Computed values

| Crystal | Case | Functional | Remark | Result |
|---|---|---|---|---|
| InGaZnO4 in a low-density amorphous state at 5.53 g/cm³ | Ga atom (neighbours O at 1.83, 1.84 and 1.86 Å; H at 1.65 Å; nearest metal In at 3.06 Å; 1.65 Å from the defect) at an O vacancy holding two H (charge +1; as two H on metals; the missing O was bonded to 2 In, 1 Ga and 1 Zn; nearest metals Ga at 1.7 Å, Zn at 2.0 Å, In at 2.6 Å, In at 2.9 Å and Ga at 3.1 Å) | r2SCAN | a learned potential made the glass; the structure isn't a minimum in HSE06; this form is never the stable one in HSE06 | s-projected atomic spin population (PAW sphere) 0.003 electrons; p contribution to the atom's net spin in its projector augmented-wave (PAW) sphere 0.004 electrons; atomic d spin population ρd within the PAW radius 0.001 electrons |
| amorphous SiO2 with 4.1 OH per nm² | reaction O-H* + RuO4 → O-RuO3(OH)* at a full inhibitor layer of pivalic acid (bound by tBuCOOH + OH* → C5H9O2* + H2O; 2.8 per nm²), less one molecule per cell,, 1.45 nm² cell, gas at 10 Pa | transition-state theory on r2SCAN+rVV10 | not checked against measurements; one patch of a glass that a learned potential made; the slab has a lower form; with estimated vibrations | lg(A/s⁻¹) for the forward reaction of the adsorbed reactant, T = 250 °C 11.2; log10 of the first-order rate constant for reaction of the adsorbed species, in s⁻¹, at 250 °C -0.2 |